Computed values

formula, symmetry, case, method, "S (900 K, doping 1e+18 cm⁻³) [μV K⁻¹]", "S (900 K, doping 1e+19 cm⁻³) [μV K⁻¹]", "S (900 K, doping 1e+20 cm⁻³) [μV K⁻¹]", "S (900 K, doping 1e+21 cm⁻³) [μV K⁻¹]"
GeIr2Se5, "P2/m, #10", hole transport, HSE06+SOC, 723, 561, 364, 170
PtN2S2, "C2/m, #12", free carriers (electrons), HSE06+SOC, -818, -620, -422, -223
Bi3GaO6, Cmc21, electrons, HSE06+SOC, -680, -482, -287, -110
1T-PtS2, -, hole transport, HSE06+SOC, 699, 527, 330, 145